Simulation summary

Compound	Space group	Case	Functional	Remark	Result
CoPt₂Ni	R3̄m, no. 166	(112̄0) slab, 5.3 Å film	EAM (force field)	-	γ_surf 2.63 J/m²
KScS₂	R3̄m, no. 166	(112̄0) slab, 3.8 Å film	GGA-PBEsol	-	IP 5.39 eV
Co₄InO₈	F4̄3m, no. 216	-	BEEF-vdW	-	calculated band-gap energy 0.00 eV
MgCdHgTe₃	Cm, no. 8	-	HSE	-	formation energy from the elements -0.63 eV atom⁻¹
Li₂HgBr₄	P4̄2m, no. 111	Hg-site Sb, 1 in 4	HSE	-	calculated widest band gap in the vicinity of the Fermi level 2.276 eV; calculated gap between the highest occupied and lowest unoccupied levels 0.511 eV; cell spin magnetic moment 1 μ_B; highest spin moment of any atom 0.554 μ_B
Ga₈N₂AsP₃Sb₂	C2, no. 5	-	r²SCAN	-	hole conductivity effective mass (directional harmonic mean) 0.262 m_e; mixing energy relative to Ga₄NAs₂Sb and Ga₄NP₂Sb in the I4̄2m structure 1.134 meV atom⁻¹
sodium aurate (NaAuO₂)	Cmcm, no. 63	(100) slab, 9.0 Å film	DFT-LDA	-	electron affinity (EA) 4.34 eV
Zn3CdSi4As8	C2	-	HSE	-	mixing energy relative to ZnSiAs₂ and CdSiAs₂ in the I4̄2d structure 8.385 meV atom⁻¹
CaHfBr₆	Pmma, no. 51	-	rVV10	doubtful	hole conductivity effective mass (directional harmonic mean) 1.135 m_e
Ti₂NbGe₂	P4/mbm, no. 127	-	BEEF-vdW	-	formation energy from the elements -0.59 eV atom⁻¹
SrScCuTe₃	P2₁/m, no. 11	(010) slab, 8.4 Å film	HSEsol	doubtful: it includes the strain energy of another functional's geometry	γ_surf 0.57 J/m²
BaPt4Ge12	Im-3	Zn substituting for Pt, 1 in 8	r²SCAN	-	cell parameter a 8.728 angstrom; average distance from the dopant site to its 6 nearest neighbors 2.592 angstrom; relative change in volume per atom 0.342 %
TiMoSi	Pnma, no. 62	neutral N interstitial defect, 24-atom cell	r²SCAN	-	max. displacement of host atoms 0.511 angstrom
Sr₂Zn₇In	P4̄m2, no. 115	neutral Sr monovacancy, 30-atom cell, from the pure elements	DFT-LDA	doubtful: it includes the strain energy of another functional's geometry	ΔE_f 4.37 eV
TaZn₈	I4/mmm, no. 139	(100) slab, 12.3 Å film	HSE	-	calculated band-gap energy 0.00 eV
MoFeGa	P-62m	Ti substituting for Mo, 1 in 9	HSE	-	DOS within ~0.4 eV of E_F 0.256 states/eV per atom
CoNi₃Cu₂	P4mm, no. 99	(110) slab, 5.2 Å film	r²SCAN	-	γ_surf 2.23 J/m²
V2MoCr	Fm-3m	(110) surface, 12.6 Å film	MACE-MPA-0 (machine-learned potential)	-	γ_surf 2.57 J/m²
Ba₂CaCu₂ZnO₆	P4/mmm, no. 123	neutral Zn self-interstitial, 48-atom cell, from the pure elements	r²SCAN	doubtful: the cell, or its vacuum, may be too small for this result	ΔE_f 0.40 eV
TaCu₂Al	P4/mmm, no. 123	(110) slab, 6.1 Å film	r2SCAN+SOC	doubtful	DOS within ~0.2 eV of E_F 0.597 states/eV per atom
CaLaNi4Ge2	P-6m2	(11-20) surface, 10.2 Å film	HSEsol	doubtful: it includes the strain energy of another functional's geometry	γ_surf 1.50 J/m²
CuNi₂GeO₆	R3, no. 146	neutral Ni monovacancy (site 1 of 2), 40-atom cell	HSE	doubtful: the cells may be in different spin or electronic states, so their differences needn't come from the stated change	DOS spin polarization near E_F -8.85 %; cell spin magnetic moment 10 μ_B
ordered Si₀.₅Ge₀.₃₇₅Sn₀.₁₂₅	C2, no. 5	Sn-site C, 1 in 6	r²SCAN	-	substitution energy 0.55 eV
AlSnS₂	R3̄m, no. 166	(112̄0) slab, 5.2 Å film	GGA-PBEsol	-	work function Φ 5.08 eV
CaY₂HfP₄	P2/m, no. 10	neutral Y monovacancy (site 2 of 2), 32-atom cell, from the pure elements	HSE	doubtful: it includes the strain energy of another functional's geometry	ΔE_f 8.26 eV
HfTaAg	P4/nmm, no. 129	(100) slab, 13.5 Å film	r2SCAN+D3(BJ)	-	work function Φ 3.74 eV
Mg₆Sn₅Bi	Immm, no. 71	(001) slab, 14.5 Å film	r²SCAN	doubtful: the cells may differ in a second way, such as a distortion that only some of them made, so their differences needn't come from the stated change	average nearest-neighbor distance 3.052 angstrom; geometric slab thickness excluding atomic radii 12.38 angstrom; shortest interatomic distance 2.963 angstrom
ZrAu2Ga	Fm-3m	(110) surface, 4.6 Å film	GAM	-	DOS within ~0.2 eV of E_F 0.807 states/eV per atom
ScRhSi₃	Cmmm, no. 65	-	r²SCAN	-	atomic volume 16.5 A^3/atom
CaZn₂GaAl	-	(100) thin film, about 10 Å thick ({100} on the underlying tetragonal axes)	HSEsol	-	DOS within ~0.2 eV of E_F 0.330 states/eV per atom
LiGaMn₂O₆	R3, no. 146	neutral Li monovacancy, 40-atom cell, from the pure elements	GGA-PBEsol	-	ΔE_f 4.55 eV
SrLaTeSe	R3m, no. 160	neutral Se monovacancy, 28-atom cell	HSE	-	DOS within ~0.4 eV of E_F 0.400 states/eV per atom